DFT results

Task: estimate the r2SCAN+rVV10 result for adsorbed Si2H6 on fluorinated bixbyite-phase In2O3(111) with a bridging F density of 3.4 nm⁻² (adsorbed as the whole molecule, 0.56 per square nanometre) (remark: at best metastable, as a reacted form is lower in r2SCAN+rVV10; a bond of the surface opens).
Answer: shortest bond from adsorbate Si to surface F 1.81 Å, largest change in Si-Si bond length on adsorption 0.074 Å and largest change in Si-H bond length on adsorption 0.050 Å